Calculated properties

- vanadium selenide VSe [P-6m2]: PBEsol Debye temperature derived from elastic moduli 499.2 K
- Mg3SSe2 [Immm]: r2SCAN Debye temperature derived from elastic moduli 447.4 K
- AlPS2Se2 [P1]: PBEsol Debye temperature derived from elastic moduli 243.8 K
- Nb-W compound NbW [P4/nmm]: r2SCAN Debye temperature derived from elastic moduli 337.3 K
- AlB2-type MgB2: LDA Debye temperature derived from elastic moduli 1064 K [experiment: Debye temperature 1050 K (calorimetric, specific heat)]
- Li4BaAs2 [R-3m]: PBEsol Debye temperature derived from elastic moduli 343.8 K
- In3P2Sb [Cm]: PBEsol Debye temperature derived from elastic moduli 247.3 K
- Ga3BP3Sb [P3m1]: HSE06 Debye temperature derived from elastic moduli 344.1 K